Calculated properties

| crystal | symmetry | case | functional | calculated minimum direct band gap [eV] |
|---|---|---|---|---|
| Ag2ScAlO4 | P2/m | - | revM11 | 9.186 |
| barium strontium oxide (BaSr3O3) | Imm2, orthorhombic | +1% biaxial strain in the (001) plane | HSE06 hybrid DFT | 0.612 |